Calculated properties

- titanium tin sulfide TiSnS4 in P2221, no. 17, point defect Al_Sn, 1 of 4 replaced: PBEsol net magnetic moment of the simulation cell (spin only) 0.997 Bohr magnetons, max. atomic spin moment ms 0.151 Bohr magnetons
- scheelite-type BaWO4 in I41/a, no. 88, point defect Hf_W, 1 of 8 replaced: r²SCAN net magnetic moment of the simulation cell (spin only) 2 Bohr magnetons, max. atomic spin moment ms 0.425 Bohr magnetons
- CdI2-type SiS2, point defect Fe_Si, 1 of 9 replaced: rVV10 net magnetic moment of the simulation cell (spin only) 2 Bohr magnetons, max. atomic spin moment ms 1.730 Bohr magnetons
- RuCoCu2 intermetallic in P4/mmm, no. 123, point defect Pd_Ru, 1 of 9 replaced: r²SCAN (remark: doubtful) net magnetic moment of the simulation cell (spin only) 26.47 Bohr magnetons